First-principles data

- wurtzite GaN with Ca on 12.5% of the cation sites and Hf on 12.5% of the cation sites, stress-free, one quasi-random Ga36Ca6Hf6N48 cell, single domain: r2SCAN+rVV10 (remark: not checked against measurements) e33 1.37 C/m2, e31 -0.48 C/m2, e15 -0.28 C/m2, piezoelectric stress constant e31,f of a clamped thin film -1.09 C/m2
- LiAg2Al (Fm-3m, no. 225): DFT-PBEsol (remark: not checked against measurements) electron-phonon interaction constant lambda 0.282, transport EPC constant λtr 0.295, ωln (log-averaged phonon frequency) 15.4 meV